SrF2 in Fm-3m (fluorite-type structure, in shear on (001) along [110], other stresses relaxed) was studied in r2SCAN meta-GGA, where its separation of the neighboring fluorine atoms pulled apart most when sheared to 17.5% strain equals 3.042 angstrom and its separation of the neighboring fluorine atoms pulled apart most when sheared to 21% strain equals 3.115 angstrom.